Relaxed structures from a DFT study of interstitial O near the interface of Al2SiO5 on GaN(0001)

They can include metastable forms and reference structures, such as a clean host or a free molecule. Learned potentials proposed many of the starting structures, and made any amorphous part.

A periodic cell (Al30Ga75H4N75O77Si15, net moment 2 μB), relaxed in r2SCAN:
276
Lattice="11.4785 0 0 -0.4415 11.47 0 0.5053 -0.5656 23.5528" pbc="T T T"
N 3.612 0.946 0.038
N 1.024 10.154 0.044
N 0.486 1.679 0.063
N 2.709 3.983 0.095
N 8.098 5.574 0.08
N 10.306 7.862 0.07
N 7.264 8.632 0.068
N 9.407 10.89 0.087
Ga 8.489 0.75 0.511
Ga 5.407 1.523 0.505
Ga 7.592 3.754 0.546
Ga 3.651 7.556 0.524
Ga 4.527 4.528 0.583
Ga 1.443 5.324 0.639
Ga 9.892 6.029 0.624
Ga 6.707 6.845 0.62
Ga 5.866 9.851 0.573
Ga 2.845 10.573 0.594
Ga 2.261 2.21 0.691
Ga 10.708 3.019 0.654
Ga 0.609 8.35 0.659
Ga 8.964 9.1 0.735
Ga -0.304 11.395 0.72
N 8.491 0.706 2.492
N 5.412 1.463 2.49
N 7.615 3.756 2.52
N 3.629 7.579 2.536
N 5.862 9.897 2.541
N 2.307 2.207 2.62
N 10.706 2.995 2.602
N 4.524 4.512 2.56
N 1.442 5.312 2.592
N 9.84 6.056 2.581
N 6.736 6.825 2.585
N 0.578 8.349 2.597
N 2.774 10.635 2.562
N -0.328 11.393 2.641
N 8.965 9.116 2.652
Ga 6.731 0.204 3.173
Ga 3.66 0.941 3.2
Ga 8.925 2.485 3.181
Ga 5.849 3.246 3.166
Ga 2.765 4.012 3.198
Ga 11.158 4.783 3.221
Ga 8.058 5.542 3.184
Ga 4.957 6.305 3.169
Ga 1.901 7.08 3.238
Ga 10.291 7.832 3.239
Ga 7.171 8.608 3.207
Ga 4.093 9.354 3.179
Ga 1.021 10.131 3.24
Ga 9.368 10.914 3.233
Ga 0.544 1.714 3.254
N 6.731 0.196 5.14
N 8.933 2.476 5.14
N 5.843 3.244 5.13
N 8.057 5.537 5.147
N 4.953 6.304 5.136
N 4.08 9.365 5.15
N 3.64 0.944 5.163
N 0.548 1.706 5.204
N 2.751 4.002 5.161
N 11.153 4.772 5.171
N 1.878 7.077 5.189
N 10.279 7.842 5.188
N 7.166 8.607 5.166
N 0.998 10.135 5.193
N 9.376 10.902 5.182
Ga 11.583 -0.079 5.838
Ga 8.492 0.701 5.799
Ga 5.401 1.468 5.78
Ga 2.32 2.222 5.814
Ga 10.696 2.988 5.79
Ga 7.606 3.749 5.77
Ga 4.518 4.523 5.772
Ga 1.442 5.285 5.8
Ga 9.825 6.051 5.781
Ga 6.715 6.811 5.766
Ga 3.652 7.582 5.8
Ga 0.565 8.356 5.832
Ga 8.934 9.11 5.801
Ga 5.837 9.88 5.791
Ga 2.764 10.632 5.824
N 5.384 1.471 7.732
N 10.699 2.982 7.744
N 7.603 3.74 7.728
N 4.503 4.519 7.73
N 9.832 6.052 7.729
N 6.704 6.804 7.72
N 11.568 -0.089 7.81
N 8.5 0.693 7.753
N 2.307 2.214 7.787
N 1.438 5.287 7.753
N 3.645 7.578 7.752
N 0.569 8.371 7.789
N 8.933 9.099 7.761
N 5.824 9.88 7.751
N 2.747 10.628 7.794
Ga 6.718 0.207 8.349
Ga 8.051 5.543 8.309
Ga 3.642 0.935 8.414
Ga 0.527 1.704 8.4
Ga 8.937 2.48 8.376
Ga 5.821 3.256 8.365
Ga 2.753 4.013 8.397
Ga 11.15 4.767 8.352
Ga 4.943 6.289 8.398
Ga 1.888 7.074 8.395
Ga 10.281 7.835 8.378
Ga 7.151 8.586 8.357
Ga 4.066 9.343 8.434
Ga 9.348 10.871 8.434
Ga 0.993 10.146 8.483
N 8.067 5.552 10.238
N 6.709 0.236 10.277
N 8.945 2.49 10.342
N 5.805 3.267 10.316
N 11.155 4.756 10.302
N 1.888 7.072 10.333
N 10.319 7.822 10.326
N 7.128 8.57 10.296
N 3.635 0.929 10.386
N 0.504 1.693 10.371
N 2.732 4.01 10.375
N 4.929 6.263 10.358
N 4.054 9.319 10.398
N 9.3 10.849 10.424
N 0.978 10.177 10.51
Ga 7.59 3.794 10.85
Ga 2.285 2.209 10.906
Ga 1.417 5.311 10.937
Ga 9.825 6.043 10.852
Ga 6.708 6.78 10.889
Ga 5.84 9.89 10.886
Ga 8.437 0.718 10.973
Ga 5.398 1.47 10.951
Ga 10.697 3.007 10.969
Ga 4.495 4.512 11.048
Ga 0.59 8.336 10.987
Ga 8.894 9.007 11.012
Ga 11.479 -0.065 11.053
Ga 3.639 7.532 11.106
Ga 2.808 10.619 11.132
H 8.917 8.548 12.469
O 5.929 10.348 12.605
O 7.544 3.812 12.697
O 9.767 5.663 12.694
O 6.8 6.375 12.672
O 5.436 1.796 12.824
O 2.242 2.059 12.783
O 1.109 5.525 12.813
O 1.042 8.274 12.83
O 11.08 0.359 12.91
O 8.344 1.076 12.852
O 11.114 3.149 12.88
O 4.16 4.136 12.921
O 3.541 7.1 12.882
O 3.231 10.623 12.932
Al 7.1 2.25 13.427
Al 0.602 1.763 13.519
Al 11.117 4.824 13.471
Al 8.167 5.412 13.491
Al 3.868 2.271 13.623
Al 2.059 6.756 13.718
Al 9.497 0.146 13.89
O 8.112 10.069 13.963
Si 6.435 10.061 14.066
Al 6.327 7.028 14.274
Si 0.512 8.887 14.258
O 10.431 8.979 14.33
Si 4.226 4.778 14.443
Si 2.874 10.853 14.461
O 8.112 7.007 14.593
O 5.932 8.637 14.605
O 1.34 10.254 14.602
O 3.452 0.974 14.807
O 8.75 4.427 14.832
Al 8.809 8.617 14.804
O 2.813 5.509 14.94
O 5.482 5.633 14.852
O 7.071 2.382 15.098
O 1.002 7.552 15.129
O 6.522 -0.31 15.156
O 0.754 1.627 15.196
O 4.015 3.288 15.184
O 11.219 5.131 15.264
O 9.742 0.655 15.499
O 3.627 10.224 15.828
Si 9.761 4.649 15.992
Al 0.736 0.434 16.41
O 8.615 9.144 16.406
Al 11.468 6.691 16.494
Al 3.432 1.978 16.571
Si 6.547 2.363 16.573
Al 2.493 4.899 16.628
O 5.25 1.327 16.749
O 11.398 10.257 16.695
Al 5.254 10.979 16.658
O 10.088 3.244 16.779
O 1.842 3.279 16.908
O 9.672 6.025 16.89
Al 9.414 1.297 17.033
O 2.399 0.522 17.15
O 6.331 3.787 17.212
O 1.455 6.115 17.323
Al 2.772 10.451 17.424
O 7.697 1.585 17.53
O 3.959 4.888 17.546
Al 11.72 3.025 17.601
O 3.998 7.082 17.722
O 11.085 7.874 17.728
O 11.246 1.27 17.845
O 6.766 6.782 17.818
Si 8.164 9.653 17.821
O 6.552 10.091 17.755
O 1.867 9.038 17.997
Si 0.173 9.33 17.966
O 9.335 -0.324 18.239
O 3.911 2.696 18.244
O 4.258 10.724 18.246
Al 8.491 6.721 18.254
Al 2.355 7.284 18.368
Al 5.248 4.027 18.568
Si 5.384 6.957 18.615
O 8.492 8.441 18.843
O 11.358 4.012 18.984
Al 10.737 0.099 19.258
O 8.936 5.301 19.261
Al 5.529 10.111 19.288
O 11.271 10.169 19.268
Al 7.521 1.777 19.389
O 9.178 2.523 19.394
O 5.157 8.355 19.471
Si 9.846 4.045 19.586
O 5.329 5.59 19.583
O 6.219 2.904 19.665
O 7.107 0.1 19.966
O 2.09 6.967 20.001
O 10.7 0.892 20.898
O 10.22 3.781 21.216
O 5.35 10.113 21.162
O 1.78 -0.354 21.314
O 7.696 1.996 21.334
O 1.437 2.587 21.329
O 2.349 4.75 21.312
O 9.41 7.324 21.31
O 2.947 9.045 21.344
O 8.044 9.878 21.349
O 4.638 2.665 21.433
O 6.395 7.485 21.418
Al 9.471 2.144 21.528
Si 6.271 2.982 21.489
O 6.753 4.516 21.534
Al 5.678 5.878 21.5
O 0.303 6.034 21.459
Si 2.439 6.385 21.465
O 4.065 6.712 21.516
Al 4.652 8.463 21.497
O 0.265 8.653 21.468
Si 6.777 10.85 21.517
Al 0.502 4.246 21.621
Al 7.957 8.159 21.72
Al 0.852 1.002 21.754
Al 3.071 3.227 21.796
Si 1.549 9.606 21.817
Si 10.897 7.327 21.863
H 4.071 0.376 22.57
H 8.554 5.025 22.611
H 9.916 10.247 22.621
N 7.216 -0.309 23.285
N 9.494 1.956 23.428
N 6.341 2.712 23.421
N 2.327 6.542 23.367
N 11.709 4.191 23.535
N 5.484 5.727 23.54
N 4.652 8.758 23.496

A periodic cell (Al30Ga75H4N75O77Si15, charge -2), relaxed in r2SCAN:
276
Lattice="11.4785 0 0 -0.4415 11.47 0 0.5053 -0.5656 23.5528" pbc="T T T"
N 0.502 1.665 0.015
N 10.303 7.844 0.036
N 7.258 8.645 0.044
N 1.024 10.13 0.01
N 3.622 0.898 0.071
N 8.1 5.56 0.088
N 9.41 10.88 0.085
Ga 8.453 0.704 0.532
Ga 4.524 4.494 0.523
Ga 1.479 5.249 0.525
Ga 3.675 7.531 0.5
Ga 5.411 1.467 0.569
Ga 2.299 2.239 0.587
Ga 10.711 2.992 0.609
Ga 7.618 3.733 0.574
Ga 9.917 6.001 0.573
Ga 6.732 6.855 0.603
Ga 0.607 8.325 0.609
Ga 5.861 9.863 0.561
Ga 2.845 10.542 0.567
Ga 8.968 9.085 0.702
Ga -0.291 11.388 0.682
N 8.491 0.686 2.512
N 5.414 1.446 2.537
N 7.629 3.745 2.538
N 4.532 4.5 2.527
N 1.453 5.29 2.522
N 9.852 6.042 2.547
N 3.637 7.562 2.51
N 5.861 9.881 2.543
N 2.774 10.614 2.543
N 2.312 2.204 2.558
N 10.709 2.976 2.568
N 6.75 6.819 2.57
N 0.582 8.332 2.555
N 8.972 9.104 2.628
N -0.32 11.382 2.609
Ga 2.771 4 3.148
Ga 4.967 6.288 3.132
Ga 6.732 0.182 3.183
Ga 3.644 0.932 3.169
Ga 0.56 1.709 3.205
Ga 8.939 2.469 3.17
Ga 5.85 3.24 3.153
Ga 11.175 4.766 3.164
Ga 8.073 5.535 3.161
Ga 1.902 7.052 3.181
Ga 10.298 7.816 3.2
Ga 7.176 8.601 3.186
Ga 4.095 9.339 3.157
Ga 1.023 10.113 3.204
Ga 9.38 10.901 3.208
N 6.734 0.191 5.145
N 3.636 0.94 5.137
N 8.941 2.472 5.13
N 5.846 3.243 5.119
N 2.756 3.996 5.123
N 11.158 4.763 5.124
N 8.062 5.534 5.124
N 4.961 6.3 5.105
N 1.878 7.067 5.14
N 7.171 8.605 5.145
N 4.082 9.361 5.127
N 0.552 1.704 5.165
N 10.281 7.835 5.155
N 0.998 10.128 5.16
N 9.381 10.901 5.159
Ga 7.611 3.747 5.749
Ga 4.519 4.522 5.745
Ga 9.833 6.039 5.743
Ga 6.722 6.809 5.739
Ga 11.589 -0.076 5.806
Ga 8.498 0.699 5.785
Ga 5.396 1.466 5.758
Ga 2.321 2.22 5.783
Ga 10.706 2.986 5.765
Ga 1.443 5.277 5.755
Ga 3.651 7.577 5.756
Ga 0.569 8.348 5.793
Ga 8.939 9.11 5.768
Ga 5.838 9.873 5.774
Ga 2.764 10.63 5.791
N 8.501 0.704 7.739
N 5.378 1.477 7.71
N 10.703 2.989 7.723
N 7.605 3.743 7.706
N 4.505 4.53 7.703
N 1.435 5.285 7.706
N 9.832 6.041 7.688
N 6.713 6.813 7.691
N 3.643 7.586 7.702
N 8.932 9.116 7.722
N 5.827 9.884 7.73
N 11.569 -0.075 7.776
N 2.307 2.216 7.754
N 0.569 8.372 7.75
N 2.748 10.635 7.757
Ga 6.714 0.216 8.329
Ga 5.822 3.262 8.343
Ga 11.156 4.774 8.338
Ga 8.052 5.543 8.289
Ga 10.266 7.831 8.315
Ga 7.159 8.596 8.335
Ga 3.636 0.939 8.397
Ga 0.532 1.714 8.386
Ga 8.941 2.491 8.367
Ga 2.75 4.016 8.363
Ga 4.945 6.312 8.36
Ga 1.893 7.066 8.35
Ga 4.064 9.348 8.4
Ga 0.994 10.157 8.44
Ga 9.353 10.885 8.413
N 8.062 5.555 10.217
N 10.275 7.819 10.238
N 6.699 0.255 10.253
N 8.947 2.512 10.334
N 5.807 3.28 10.289
N 2.731 4.019 10.321
N 11.162 4.773 10.29
N 4.929 6.32 10.302
N 1.888 7.066 10.278
N 7.144 8.593 10.275
N 3.624 0.931 10.367
N 0.511 1.716 10.353
N 4.056 9.335 10.351
N 0.974 10.194 10.449
N 9.305 10.885 10.399
Ga 9.819 6.054 10.838
Ga 5.379 1.489 10.937
Ga 2.298 2.234 10.906
Ga 7.583 3.806 10.858
Ga 1.432 5.316 10.94
Ga 6.707 6.8 10.859
Ga 0.551 8.338 10.851
Ga 5.836 9.902 10.86
Ga 11.491 -0.041 11.04
Ga 8.421 0.741 10.958
Ga 10.703 3.025 10.975
Ga 4.501 4.562 10.977
Ga 8.91 9.033 10.978
Ga 3.618 7.564 11.085
Ga 2.803 10.61 11.116
H 9.058 8.672 12.454
O 6.839 6.431 12.639
O 0.742 8.167 12.634
O 5.986 10.339 12.574
O 7.515 3.826 12.707
O 9.766 5.664 12.68
O 8.295 1.102 12.835
O 5.382 1.792 12.802
O 2.242 2.084 12.769
O 4.141 4.58 12.759
O 1.18 5.445 12.841
O 11.09 0.394 12.899
O 11.102 3.171 12.879
O 3.474 7.327 12.882
O 3.275 10.522 12.898
Al 7.034 2.27 13.463
Al 11.12 4.849 13.491
Al 8.161 5.422 13.503
Al 0.612 1.805 13.557
Al 3.816 1.996 13.746
Al 9.479 0.173 13.829
Al 2.233 6.557 13.783
O 8.12 10.08 13.973
Si 0.482 8.702 14.106
Si 6.425 10.079 14.065
Al 6.334 7.042 14.252
Si 4.368 4.711 14.353
O 1.284 10.05 14.411
Si 2.784 10.688 14.42
O 10.453 8.749 14.517
O 8.1 7.008 14.6
O 5.936 8.648 14.596
O 3.159 0.772 14.766
O 5.598 5.603 14.841
Al 8.785 8.605 14.832
O 4.268 3.21 14.876
O 8.768 4.472 14.858
O 3.004 5.47 15.049
O 1.155 7.443 14.972
O 6.422 -0.285 15.115
O 7.053 2.47 15.13
O 0.721 1.872 15.248
O 11.165 5.254 15.278
O 9.754 0.706 15.401
O 3.516 10.218 15.869
Si 9.728 4.76 16.054
Al 0.096 6.766 16.371
O 8.585 9.208 16.392
Al 1.125 0.922 16.582
Si 6.596 2.408 16.635
Al 5.175 11.062 16.664
O 0.778 10.648 16.827
O 10.05 3.393 16.894
Al 2.833 5.175 16.864
Al 9.502 1.232 16.962
O 5.413 1.357 16.985
O 9.642 6.095 17.003
O 1.652 3.546 17.342
O 11.147 8.193 17.269
O 4.064 4.069 17.399
O 1.472 6.239 17.369
Al 2.654 10.667 17.442
O 7.866 1.61 17.468
O 6.537 3.741 17.507
O 2.603 1.009 17.586
O 3.88 6.698 17.745
O 6.491 10.041 17.695
O 6.683 6.781 17.777
Si 8.1 9.653 17.806
O 11.22 1.373 17.902
Al 3.104 2.668 17.943
Al 11.524 3.231 17.863
Si 0.37 9.454 17.879
O 9.35 -0.339 18.181
O 1.975 9.066 18.183
O 4.192 10.718 18.243
Al 8.384 6.705 18.283
Al 2.379 7.35 18.483
Si 5.313 6.868 18.596
Al 5.285 3.892 18.789
O 8.43 8.434 18.825
Al 7.46 1.654 19.225
Al 5.474 10.08 19.242
O 11.212 10.156 19.151
Al 10.7 0.085 19.254
O 11.16 4.064 19.326
O 8.738 5.328 19.397
O 5.016 8.29 19.399
O 3.637 3.083 19.553
O 5.361 5.531 19.6
O 8.988 2.525 19.652
O 7.076 0.01 19.766
O 6.223 2.694 19.829
Si 9.604 4.081 19.841
O 2.068 6.935 20.092
O 10.661 0.84 20.892
O 5.412 10.12 21.135
O 1.369 2.544 21.2
O 1.734 -0.4 21.257
Al 3.155 3.092 21.3
O 2.298 4.715 21.332
O 9.383 7.477 21.285
O 2.99 9.059 21.331
O 9.999 3.74 21.43
O 11.546 5.938 21.385
O 6.432 7.473 21.353
O 0.308 8.594 21.423
O 8.054 10.036 21.363
Si 7.226 -0.411 21.471
O 7.588 1.467 21.52
Al 9.376 2.017 21.547
Al 0.442 4.201 21.526
Al 5.754 5.826 21.512
Si 2.54 6.316 21.495
O 4.135 6.672 21.507
Al 4.69 8.467 21.48
Si 6.208 2.722 21.605
O 6.64 4.304 21.575
Al 0.836 0.977 21.713
O 4.669 2.197 21.681
Al 7.931 8.294 21.69
Si 10.864 7.309 21.816
Si 1.565 9.574 21.781
H 4.16 0.397 22.605
H 8.577 4.971 22.622
H 9.885 10.26 22.617
N 2.338 6.52 23.329
N 7.183 -0.374 23.362
N 9.478 1.898 23.453
N 6.386 2.649 23.504
N 3.259 3.404 23.483
N 11.716 4.155 23.491
N 5.524 5.713 23.529
N 4.658 8.727 23.481

A periodic cell (Al30Ga75H4N75O77Si15, charge -1, net moment 1 μB), relaxed in r2SCAN:
276
Lattice="11.4785 0 0 -0.4415 11.47 0 0.5053 -0.5656 23.5528" pbc="T T T"
N 0.493 1.683 0.041
N 1.017 10.152 0.034
N 3.608 0.915 0.084
N 8.084 5.572 0.092
N 10.289 7.864 0.058
N 7.249 8.662 0.078
N 9.403 10.895 0.104
Ga 8.449 0.718 0.544
Ga 3.677 7.552 0.526
Ga 5.398 1.475 0.582
Ga 2.282 2.237 0.631
Ga 10.698 3.009 0.633
Ga 7.598 3.743 0.568
Ga 4.535 4.522 0.55
Ga 1.461 5.293 0.552
Ga 9.894 6.026 0.603
Ga 6.719 6.868 0.617
Ga 0.591 8.352 0.638
Ga 5.853 9.88 0.588
Ga 2.837 10.554 0.593
Ga 8.96 9.103 0.731
Ga -0.302 11.403 0.706
N 8.485 0.694 2.525
N 5.407 1.453 2.548
N 7.616 3.751 2.536
N 4.528 4.508 2.541
N 1.451 5.3 2.542
N 3.635 7.57 2.532
N 2.308 2.214 2.586
N 10.702 2.985 2.59
N 9.841 6.051 2.572
N 6.743 6.824 2.585
N 0.575 8.341 2.582
N 5.855 9.889 2.566
N 2.77 10.621 2.567
N -0.325 11.39 2.633
N 8.966 9.111 2.654
Ga 6.728 0.19 3.2
Ga 3.642 0.936 3.194
Ga 0.551 1.715 3.23
Ga 8.929 2.477 3.182
Ga 5.846 3.245 3.171
Ga 2.766 4.01 3.173
Ga 11.168 4.777 3.185
Ga 8.064 5.539 3.179
Ga 4.964 6.296 3.157
Ga 1.899 7.063 3.205
Ga 10.291 7.824 3.227
Ga 7.171 8.605 3.208
Ga 4.091 9.345 3.183
Ga 1.017 10.12 3.229
Ga 9.374 10.908 3.231
N 8.936 2.472 5.143
N 5.845 3.242 5.135
N 2.755 3.996 5.145
N 11.158 4.766 5.146
N 8.061 5.532 5.144
N 4.959 6.297 5.127
N 6.732 0.188 5.162
N 3.635 0.938 5.161
N 0.551 1.702 5.188
N 1.88 7.066 5.165
N 10.282 7.834 5.181
N 7.17 8.6 5.168
N 4.08 9.356 5.153
N 0.998 10.125 5.185
N 9.38 10.897 5.181
Ga 11.588 -0.082 5.825
Ga 8.498 0.697 5.798
Ga 5.398 1.464 5.775
Ga 2.32 2.219 5.803
Ga 10.702 2.986 5.776
Ga 7.61 3.746 5.767
Ga 4.519 4.519 5.766
Ga 1.443 5.277 5.78
Ga 9.832 6.04 5.768
Ga 6.72 6.804 5.762
Ga 3.652 7.57 5.786
Ga 0.57 8.344 5.818
Ga 8.939 9.104 5.793
Ga 5.839 9.868 5.792
Ga 2.764 10.625 5.815
N 5.386 1.468 7.727
N 10.703 2.981 7.734
N 7.609 3.737 7.725
N 4.507 4.516 7.724
N 1.44 5.278 7.736
N 9.838 6.04 7.718
N 6.711 6.797 7.718
N 3.65 7.565 7.738
N 5.83 9.87 7.749
N 11.573 -0.093 7.797
N 8.506 0.692 7.75
N 2.31 2.208 7.779
N 0.577 8.359 7.778
N 8.939 9.095 7.752
N 2.753 10.619 7.785
Ga 6.721 0.201 8.335
Ga 8.058 5.537 8.309
Ga 3.646 0.926 8.404
Ga 0.528 1.701 8.387
Ga 8.944 2.479 8.373
Ga 5.828 3.254 8.358
Ga 2.756 4.009 8.385
Ga 11.158 4.762 8.353
Ga 4.95 6.285 8.395
Ga 1.896 7.058 8.384
Ga 10.283 7.824 8.36
Ga 7.16 8.579 8.355
Ga 4.071 9.329 8.422
Ga 9.353 10.868 8.424
Ga 0.997 10.14 8.466
N 8.076 5.549 10.24
N 6.713 0.228 10.258
N 8.951 2.492 10.338
N 5.818 3.269 10.308
N 11.166 4.753 10.307
N 1.9 7.05 10.319
N 10.314 7.811 10.302
N 7.142 8.565 10.294
N 3.643 0.917 10.377
N 0.503 1.693 10.354
N 2.739 4.004 10.356
N 4.94 6.263 10.355
N 4.064 9.298 10.38
N 9.304 10.852 10.41
N 0.982 10.171 10.484
Ga 5.411 1.468 10.93
Ga 2.288 2.203 10.876
Ga 7.6 3.795 10.861
Ga 9.833 6.039 10.859
Ga 6.717 6.778 10.894
Ga 0.589 8.321 10.941
Ga 5.844 9.882 10.874
Ga 11.487 -0.068 11.034
Ga 8.433 0.719 10.961
Ga 10.702 3.005 10.981
Ga 4.501 4.512 11.037
Ga 1.43 5.298 10.956
Ga 8.907 9.009 11.002
Ga 3.64 7.521 11.114
Ga 2.816 10.596 11.117
H 8.986 8.593 12.47
O 5.983 10.344 12.584
O 2.233 2.062 12.74
O 7.574 3.831 12.71
O 9.785 5.666 12.706
O 6.825 6.404 12.682
O 0.996 8.191 12.746
O 8.324 1.095 12.834
O 5.459 1.812 12.791
O 11.079 0.366 12.879
O 11.103 3.15 12.894
O 4.153 4.173 12.89
O 1.164 5.454 12.854
O 3.567 7.068 12.893
O 3.283 10.483 12.892
Al 7.1 2.273 13.447
Al 0.61 1.757 13.514
Al 11.128 4.826 13.505
Al 8.183 5.433 13.513
Al 3.866 2.217 13.572
Al 9.498 0.173 13.845
Al 2.14 6.65 13.778
O 8.131 10.088 13.964
Si 6.444 10.085 14.066
Si 0.557 8.818 14.176
Al 6.34 7.047 14.292
Si 4.265 4.758 14.435
O 10.489 8.899 14.398
Si 2.867 10.802 14.402
O 1.338 10.192 14.475
O 8.121 7.041 14.61
O 5.934 8.661 14.61
O 3.481 0.905 14.681
O 5.533 5.608 14.846
Al 8.84 8.636 14.809
O 8.735 4.503 14.905
O 6.475 -0.258 15.115
O 7.032 2.534 15.111
O 4.105 3.224 15.071
O 2.902 5.465 15.072
O 1.137 7.522 15.064
O 0.8 1.653 15.173
O 11.165 5.252 15.28
O 9.693 0.784 15.403
O 3.562 10.27 15.846
Si 9.742 4.758 16.067
Al 0.096 6.756 16.444
O 8.663 9.258 16.371
Al 1.114 0.929 16.648
Al 3.769 2.31 16.642
Si 6.663 2.489 16.631
Al 5.207 11.031 16.633
O 5.364 1.46 16.841
O 10.019 3.363 16.901
Al 2.615 4.932 16.896
O 0.797 10.656 16.939
Al 9.505 1.317 16.974
O 1.512 3.534 16.978
O 9.699 6.098 17.02
O 2.751 1.022 17.317
O 11.159 8.201 17.319
O 1.472 6.205 17.426
Al 2.675 10.646 17.415
O 7.817 1.63 17.485
O 6.455 3.816 17.464
O 3.92 3.886 17.534
O 6.74 6.854 17.706
O 6.525 10.083 17.661
Al 11.562 3.248 17.833
O 3.938 6.7 17.768
Si 8.141 9.693 17.779
O 11.262 1.391 17.916
Si 0.401 9.437 17.962
O 9.365 -0.282 18.177
O 2.021 9.045 18.203
O 4.235 10.775 18.208
Al 8.418 6.745 18.283
Al 2.437 7.31 18.49
Si 5.376 6.923 18.553
Al 5.255 3.944 18.83
O 8.463 8.481 18.803
Al 5.501 10.101 19.233
O 11.209 10.146 19.214
Al 10.717 0.095 19.269
Al 7.503 1.643 19.286
O 11.187 4.079 19.29
O 8.758 5.343 19.38
O 5.08 8.338 19.377
O 9.023 2.537 19.621
O 5.496 5.614 19.565
O 7.105 -0.007 19.772
O 6.216 2.674 19.779
Si 9.64 4.1 19.817
O 3.893 3.522 20.012
O 2.042 6.936 20.1
O 10.68 0.863 20.901
O 5.387 10.153 21.142
O 1.75 -0.381 21.282
O 1.379 2.59 21.271
O 9.355 7.524 21.298
O 10.008 3.749 21.413
O 11.449 5.953 21.381
O 6.41 7.51 21.39
O 2.976 9.042 21.356
O 8.047 10.049 21.391
Si 7.214 -0.416 21.489
O 7.591 1.507 21.48
O 6.618 4.309 21.55
O 2.191 4.79 21.458
Al 5.748 5.844 21.474
Si 2.527 6.378 21.522
O 4.129 6.678 21.488
Al 4.693 8.486 21.5
O 0.301 8.608 21.454
Al 9.395 2.034 21.553
O 4.639 2.177 21.62
Si 6.199 2.736 21.575
Al 3.102 3.219 21.566
Al 0.404 4.245 21.585
Al 0.854 1.003 21.733
Al 7.91 8.316 21.735
Si 10.832 7.337 21.835
Si 1.559 9.587 21.806
H 4.129 0.391 22.615
H 8.575 4.995 22.625
H 9.886 10.268 22.636
N 7.175 -0.35 23.368
N 2.339 6.568 23.363
N 9.467 1.915 23.457
N 6.353 2.652 23.477
N 3.254 3.421 23.524
N 11.696 4.181 23.534
N 5.515 5.727 23.527
N 4.654 8.748 23.498
